compound & space group & method & result \\
\hline
Pd₃Zn₂ & P4/mmm & r²SCAN & number of electrons in occupied 4d states per Pd atom 9.5; band center ε_4d − EF of occupied Pd states -2.94 eV; number of electrons in occupied 3d states per Zn atom 10; band center ε_3d − EF of occupied Zn states -7.40 eV \\
MgCo4Al8 & I4/mmm & r²SCAN & number of electrons in occupied 3d states per Co atom 8.1; band center ε_3d − EF of occupied Co states -1.86 eV; number of electrons in occupied 3p states per Al atom 2.4; band center ε_3p − EF of occupied Al states -4.04 eV \\
C₆H₁₆N₂O₁₀Te₂V₂ & P1̄ & r2SCAN+rVV10 & number of electrons in occupied 2p states per N atom 3.6; VBM-referenced center of mass of the occupied N 2p partial DOS -6.59 eV; number of electrons in occupied 1s states per H atom 0.6; VBM-referenced center of mass of the occupied H 1s partial DOS -5.07 eV; number of electrons in occupied 3d states per V atom 3.0; VBM-referenced center of mass of the occupied V 3d partial DOS -3.09 eV \\
Ni₁₂GaSb₃ & P4/mmm & r²SCAN & number of electrons in occupied 3d states per Ni atom 8.9; band center ε_3d − EF of occupied Ni states -2.04 eV; number of electrons in occupied 4s states per Ga atom 1.3; band center ε_4s − EF of occupied Ga states -7.57 eV; number of electrons in occupied 4p states per Ga atom 2.5; band center ε_4p − EF of occupied Ga states -4.33 eV \\
Pt₅GeSi & P4/mmm & r²SCAN & number of electrons in occupied 5d states per Pt atom 9.0; band center ε_5d − EF of occupied Pt states -3.69 eV; number of electrons in occupied 4s states per Ge atom 1.6; band center ε_4s − EF of occupied Ge states -9.01 eV; number of electrons in occupied 4p states per Ge atom 2.6; band center ε_4p − EF of occupied Ge states -5.31 eV \\
Zn₂MnPuO₆ & C2/c & r2SCAN+U & number of electrons in occupied 5f states per Pu atom 4.7; VBM-referenced center of mass of the occupied Pu 5f partial DOS -1.97 eV; number of electrons in occupied 2p states per O atom 5.0; VBM-referenced center of mass of the occupied O 2p partial DOS -3.30 eV \\
La2CuIrO6 & P21/m & r2SCAN+U & number of electrons in occupied 5d states per La atom 1.1; band center ε_5d − EF of occupied La states -4.04 eV; number of electrons in occupied 4f states per La atom 0.2; band center ε_4f − EF of occupied La states -2.95 eV; number of electrons in occupied 3d states per Cu atom 9.2; band center ε_3d − EF of occupied Cu states -4.13 eV \\
C₈H₁₉AlCl₂N₂ & P2₁ & r2SCAN+rVV10 & number of electrons in occupied 2p states per N atom 3.6; VBM-referenced center of mass of the occupied N 2p partial DOS -4.62 eV; number of electrons in occupied 1s states per H atom 0.6; VBM-referenced center of mass of the occupied H 1s partial DOS -5.39 eV; number of electrons in occupied 3p states per Al atom 0.9; VBM-referenced center of mass of the occupied Al 3p partial DOS -4.02 eV \\
C2HAgN4O2 & P21/c & r2SCAN+rVV10 & number of electrons in occupied 2p states per N atom 3.1; VBM-referenced center of mass of the occupied N 2p partial DOS -5.53 eV; number of electrons in occupied 1s states per H atom 0.7; VBM-referenced center of mass of the occupied H 1s partial DOS -7.12 eV \\
BaPdAs2 & Cmcm & r²SCAN & number of electrons in occupied 4p states per As atom 3.9; band center ε_4p − EF of occupied As states -2.99 eV \\
MnAuAl2 & P4/mmm & r²SCAN & number of electrons in occupied 3d states per Mn atom 5.8; band center ε_3d − EF of occupied Mn states -2.79 eV; number of electrons in occupied 5d states per Au atom 9.5; band center ε_5d − EF of occupied Au states -6.16 eV; number of electrons in occupied 3p states per Al atom 2.5; band center ε_3p − EF of occupied Al states -4.39 eV \\
Ba6Pt2P & C2/m & r2SCAN+rVV10 & number of electrons in occupied 5p states per Ba atom 6.0; band center ε_5p − EF of occupied Ba states -14.19 eV; number of electrons in occupied 5d states per Pt atom 9.5; band center ε_5d − EF of occupied Pt states -3.04 eV; number of electrons in occupied 3p states per P atom 5.0; band center ε_3p − EF of occupied P states -1.94 eV \\
La₃Nb₂P₂N₄ & I4/mmm & r²SCAN & number of electrons in occupied 3p states per P atom 3.7; band center ε_3p − EF of occupied P states -2.65 eV; number of electrons in occupied 2p states per N atom 4.0; band center ε_2p − EF of occupied N states -3.60 eV \\
CsGa₃I₈ & C2/m & r2SCAN+rVV10 & number of electrons in occupied 5p states per Cs atom 6.0; VBM-referenced center of mass of the occupied Cs 5p partial DOS -8.09 eV; number of electrons in occupied 4s states per Ga atom 1.4; VBM-referenced center of mass of the occupied Ga 4s partial DOS -5.40 eV; number of electrons in occupied 4p states per Ga atom 1.6; number of electrons in occupied 5p states per I atom 5.2 \\
BaIr₃Sn₂ & P6/mmm & r²SCAN & number of electrons in occupied 5p states per Ba atom 6.0; band center ε_5p − EF of occupied Ba states -13.12 eV; number of electrons in occupied 5d states per Ir atom 8.3; band center ε_5d − EF of occupied Ir states -2.30 eV; number of electrons in occupied 5s states per Sn atom 1.4; band center ε_5s − EF of occupied Sn states -8.35 eV \\
Ca(HF₂)F & Cmce & r²SCAN & number of electrons in occupied 1s states per H atom 0.3; VBM-referenced center of mass of the occupied H 1s partial DOS -5.66 eV; number of electrons in occupied 2p states per F atom 5.7; VBM-referenced center of mass of the occupied F 2p partial DOS -1.41 eV \\
MgAg₃ZnGa & P2₁/m & r²SCAN & number of electrons in occupied 4d states per Ag atom 9.8; band center ε_4d − EF of occupied Ag states -5.24 eV; number of electrons in occupied 3d states per Zn atom 10; band center ε_3d − EF of occupied Zn states -7.78 eV; number of electrons in occupied 4s states per Ga atom 1.4; band center ε_4s − EF of occupied Ga states -6.14 eV \\
Sr3CuPtO6 & C2/c & r²SCAN & number of electrons in occupied 3d states per Cu atom 9.3; VBM-referenced center of mass of the occupied Cu 3d partial DOS -2.53 eV; number of electrons in occupied 5d states per Pt atom 7.6; VBM-referenced center of mass of the occupied Pt 5d partial DOS -3.83 eV; number of electrons in occupied 2p states per O atom 5.2; VBM-referenced center of mass of the occupied O 2p partial DOS -2.86 eV \\
CeHfF₇ & P2₁ & r2SCAN+U & number of electrons in occupied 2p states per F atom 5.5; VBM-referenced center of mass of the occupied F 2p partial DOS -5.73 eV \\
K₂UBr₆ & P3̄1m & r2SCAN+rVV10 & number of electrons in occupied 3p states per K atom 6.0; VBM-referenced center of mass of the occupied K 3p partial DOS -13.13 eV; number of electrons in occupied 6d states per U atom 2.2; number of electrons in occupied 5f states per U atom 2.8; VBM-referenced center of mass of the occupied U 5f partial DOS -0.79 eV; number of electrons in occupied 4p states per Br atom 5.4 \\
YSc₃Ag₂ & Pmc2₁ & r²SCAN & number of electrons in occupied 4d states per Y atom 2.2; band center ε_4d − EF of occupied Y states -1.36 eV; number of electrons in occupied 3d states per Sc atom 1.8; band center ε_3d − EF of occupied Sc states -1.13 eV; number of electrons in occupied 4d states per Ag atom 9.7; band center ε_4d − EF of occupied Ag states -5.42 eV \\
La2Pt4ZnGa3 & P-4m2 & r²SCAN & number of electrons in occupied 5d states per La atom 2.1; band center ε_5d − EF of occupied La states -2.88 eV; number of electrons in occupied 4f states per La atom 0.2; band center ε_4f − EF of occupied La states -2.13 eV; number of electrons in occupied 5d states per Pt atom 9.0; band center ε_5d − EF of occupied Pt states -3.64 eV \\
C₅H₆N₂O₅ & P1̄ & r2SCAN+rVV10 & number of electrons in occupied 2p states per C atom 2.1; VBM-referenced center of mass of the occupied C 2p partial DOS -5.83 eV; number of electrons in occupied 1s states per H atom 0.5; VBM-referenced center of mass of the occupied H 1s partial DOS -7.37 eV; number of electrons in occupied 2p states per O atom 4.7; VBM-referenced center of mass of the occupied O 2p partial DOS -3.68 eV \\
EuNiAl₄Si₂ & P4/mmm & r²SCAN & number of electrons in occupied 5d states per Eu atom 1.9; band center ε_5d − EF of occupied Eu states -4.02 eV; number of electrons in occupied 4f states per Eu atom 6.8; band center ε_4f − EF of occupied Eu states -0.74 eV; number of electrons in occupied 3d states per Ni atom 8.9; band center ε_3d − EF of occupied Ni states -2.98 eV \\
EuAgScS₃ & C2/m & r²SCAN & number of electrons in occupied 4d states per Ag atom 9.8; band center ε_4d − EF of occupied Ag states -4.74 eV; number of electrons in occupied 5d states per Eu atom 1.4; number of electrons in occupied 4f states per Eu atom 6.9; band center ε_4f − EF of occupied Eu states -0.18 eV; number of electrons in occupied 3d states per Sc atom 1.6 \\
BaScMgBi₂ & I4̄m2 & r2SCAN+rVV10 & number of electrons in occupied 6p states per Bi atom 4.4; band center ε_6p − EF of occupied Bi states -2.93 eV \\
Ba₂MnNbO₆ & Pnma & r2SCAN+U & number of electrons in occupied 5p states per Ba atom 5.9; VBM-referenced center of mass of the occupied Ba 5p partial DOS -11.06 eV; number of electrons in occupied 3d states per Mn atom 4.9; VBM-referenced center of mass of the occupied Mn 3d partial DOS -3.73 eV; number of electrons in occupied 4d states per Nb atom 2.6; VBM-referenced center of mass of the occupied Nb 4d partial DOS -4.23 eV \\
Pd₂InGa & P4/mmm & r²SCAN & number of electrons in occupied 4d states per Pd atom 9.3; band center ε_4d − EF of occupied Pd states -3.52 eV; number of electrons in occupied 5s states per In atom 1.0; band center ε_5s − EF of occupied In states -6.73 eV; number of electrons in occupied 5p states per In atom 2.1; band center ε_5p − EF of occupied In states -3.95 eV \\
Ta₃VGe₂C₂ & P3m1 & r²SCAN & number of electrons in occupied 4p states per Ge atom 2.9; band center ε_4p − EF of occupied Ge states -3.63 eV; number of electrons in occupied 2p states per C atom 3.3; band center ε_2p − EF of occupied C states -5.07 eV \\
Na₃CrF₆ & P2₁/c & r2SCAN+U & number of electrons in occupied 3d states per Cr atom 3.9; VBM-referenced center of mass of the occupied Cr 3d partial DOS -2.02 eV; number of electrons in occupied 2p states per F atom 5.7; VBM-referenced center of mass of the occupied F 2p partial DOS -3.50 eV \\
CuFe(PO₄)₂ & P2₁/m & r2SCAN+U & number of electrons in occupied 3d states per Cu atom 9.1; VBM-referenced center of mass of the occupied Cu 3d partial DOS -3.96 eV; number of electrons in occupied 3d states per Fe atom 5.6; VBM-referenced center of mass of the occupied Fe 3d partial DOS -5.79 eV; number of electrons in occupied 3p states per P atom 1.0; VBM-referenced center of mass of the occupied P 3p partial DOS -5.20 eV \\
NaCu₃TiS₄ & P4̄3m & r²SCAN & number of electrons in occupied 3d states per Cu atom 9.7; VBM-referenced center of mass of the occupied Cu 3d partial DOS -1.89 eV; number of electrons in occupied 3d states per Ti atom 2.9; VBM-referenced center of mass of the occupied Ti 3d partial DOS -3.09 eV; number of electrons in occupied 3p states per S atom 4.9; VBM-referenced center of mass of the occupied S 3p partial DOS -3.67 eV \\